{"compound": "Al3NiHf2", "space_group": "P6_3/mmc, #194", "system": "zirconium incorporated on the hafnium sublattice (ZrHf), 1 in 12", "method": "r2SCAN+rVV10", "density of states N(E) averaged over approximately EF ± 0.4 eV [states/eV per atom]": 0.773}
{"compound": "(100) CuCa2O2Cl2 surface", "space_group": "I4/mmm, #139", "system": "5.7 Å film", "method": "DFT-r2SCAN", "work function [eV]": 4.78}
{"compound": "Pd9Mg2Ca", "space_group": "P4/mmm, #123", "system": "platinum incorporated on the palladium sublattice (PtPd) (site 3 of 4), 1 in 18", "method": "DFT-r2SCAN", "ΔE_sub [eV]": -0.26}
{"compound": "Al2ZnSc3", "space_group": "P4/mmm, #123", "system": "lithium incorporated on the zinc sublattice (LiZn), 1 in 4", "method": "r2SCAN+D3(BJ)-ATM+SOC", "ΔE_sub [eV]": 0.85}